DFT results

Ca3ZnN2O (space group P4/mmm)
functional: hybrid DFT (HSE06)
formation energy: -1.35 eV per atom

L10 AuCu (space group P4/mmm)
functional: hybrid DFT (HSE06)
remark: without LO-TO splitting
highest zone-center phonon frequency: 184 cm⁻¹

WRu2Ni (space group I4/mmm)
functional: OFR2
volume: 13.3 Å³ per atom

ScAgZrS4 (space group Imma)
functional: hybrid DFT (HSE06)
calculated band gap: 1.39 eV